Q: What does r2SCAN+rVV10 give for a freestanding (101)-oriented HfO<sub>2</sub> thin film 8 cation layers thick, cut from the ferroelectric orthorhombic Pca2_1 phase (polar c axis, 36 Å² surface cell with 4 H<sub>2</sub>O adsorbed per face and 1 H⁺ moved from the P+ face to the P− face) (remark: not checked against measurements)?
A: The cation layer 1–2 spacing (numbering from the +P face) is 1.678 angstrom, the cation layer 2–3 spacing (numbering from the +P face) is 1.869 angstrom, the cation layer 3–4 spacing (numbering from the +P face) is 1.807 angstrom, the cation layer 4–5 spacing (numbering from the +P face) is 1.807 angstrom, the cation layer 5–6 spacing (numbering from the +P face) is 1.812 angstrom and the cation layer 6–7 spacing (numbering from the +P face) is 1.825 angstrom.

Q: What does r2SCAN+rVV10 give for a substrate-free Hf<sub>0.5</sub>Zr<sub>0.5</sub>O<sub>2</sub> film 6 cation layers thick, cut parallel to the (001) plane of the tetragonal P42/nmc crystal (3.6 x 3.6 x 5.2 Å reference cell for hkl, interleaved Hf and Zr planes, top and bottom surfaces each with 2 NH<sub>3</sub> adsorbed per 26 Å² cell) (remark: not checked against measurements; it may have no barrier to the lower form; only metastable)?
A: The cation interlayer distance d_1,2, counted from the surface and averaged over the two sides of the slab is 2.605 angstrom, the cation interlayer distance d_2,3, counted from the surface and averaged over the two sides of the slab is 2.609 angstrom and the cation interlayer distance d_3,4, counted from the surface and averaged over the two sides of the slab is 2.604 angstrom.

Q: What does r2SCAN+rVV10 give for a free-standing (100) film of 8 cation layers cut from tetragonal (P42/nmc) ZrO2 (indexed on a 3.6 × 3.6 × 5.2 Å cell, 1×2 cell, bare) (remark: not checked against measurements; it may have no barrier to the lower form; only metastable)?
A: The separation of cation layers 1 and 2 (layer 1 at the face with the higher vacuum level) is 1.494 angstrom, the separation of cation layers 2 and 3 (layer 1 at the face with the higher vacuum level) is 1.993 angstrom, the separation of cation layers 3 and 4 (layer 1 at the face with the higher vacuum level) is 1.696 angstrom, the separation of cation layers 4 and 5 (layer 1 at the face with the higher vacuum level) is 1.921 angstrom, the separation of cation layers 5 and 6 (layer 1 at the face with the higher vacuum level) is 1.644 angstrom and the separation of cation layers 6 and 7 (layer 1 at the face with the higher vacuum level) is 2.128 angstrom.